First-principles data

Calculations on a Cl atom (bonded to 3 Ru of the surface) of the adsorbed product of the step TiCl4 → TiCl3* + Cl* on Ru(0001)-(2×2) with 0.25 ML of O in hcp sites (0.99 nm⁻² coverage) with RPBE ΔSCF on r2SCAN+rVV10 geometries (remark: its lab check passed, but had no case like this; the product may have lower forms) yield a core-level Cl 2p3/2 binding energy (from the Fermi level, calibrated to one measured line) of 198.66 eV.
With PBEsol ΔSCF on r2SCAN+rVV10 geometries, we obtain for a Cl atom (bonded to Zr; accepting 2 H bonds from O) of intact adsorbed ZrCl4 on amorphous HfO<sub>2</sub> surface at a coverage of 6.7 OH per nm² (0.84 nm⁻² coverage) (remark: its lab check passed, but had no case like this; one small patch, and a learned potential made the glass; a bond of the surface opens) a core-level Cl 2p3/2 binding energy (from the vacuum level of the adsorbate-free surface, calibrated to one measured line) of 203.46 eV.